DFT results

We ran LAK on r2SCAN geometries on an H atom (of a hydroxyl; nearest O at 0.968 and 2.16 Å; its O has Ga at 2.09 Å (which has 5 O), Ga at 2.10 Å (5 O), Zn at 2.15 Å (4 O)) at interstitial H (charge +1; as a hydroxyl; nearest metals Ga at 2.4 Å, Ga at 2.5 Å, Ga at 2.5 Å, Ga at 2.6 Å and Zn at 2.8 Å) in amorphous InGaZnO4 of low density (5.24 g/cm³) (remark: such values missed their lab check, which had only other elements; a learned potential made the glass) and found that its ²H NMR quadrupolar coupling parameter C_Q is 0.287 MHz and its η (EFG) is 0.08.
When the transition state of the gas-phase ligand exchange Ru(dmpd)2 + Al(CH3)3 → Ru(dmpd)(CH3) + Al(dmpd)(CH3)2 (singlet path, step 1 of 2; dmpd: 2,4-dimethylpentadienyl) is calculated with ωB97X-D3(BJ), the ruthenium–carbon distance for the bond that the reaction cleaves is 2.10 Å, the Mayer bond order of the Ru–C bond broken in the reaction is 2.96, the aluminum–carbon distance for the bond that the reaction cleaves is 1.99 Å, the Mayer bond order of the Al–C bond broken in the reaction is 1.00, the r(Ru–C) for the bond made in the reaction is 3.31 Å and the Ru-C Mayer bond order (bond formed by the reaction) is 0.06.
We ran r2SCAN on r2SCAN+rVV10 geometries on the reaction Si-N + H2S → Si-SH + H-N of one molecule with one Si-N bond in amorphous hydrogenated silicon nitride (SiN:H) with 20 atomic percent hydrogen (simulation cell Si44N62H26) (at one 1.79 Å bond picked for a low transition state, with the attacked Si bonded to 1 H and 3 N, and the leaving N to 1 H and 2 Si at angles of 119° and 126° to the bond) (remark: barely checked against measurements; the glass is a bond-switching model; probably about 0.2 eV too low, to judge by coupled cluster on molecules) and found that its Ea (from the molecule's lowest state next to the bond) is 0.41 eV.
When the reaction SnCl* + 3 F* → Sn vacancy + SnF3Cl(g) at a top Sn atom (originally bonded to 5 O and 1 F) on fluorinated rutile SnO2(110), with 9.3 F per nm² (1.29 nm² cell) is calculated with RPBE//r2SCAN+rVV10 (remark: not checked against measurements; sensitive to the slab's thickness), the ΔE_des of the etch product is 2.36 eV.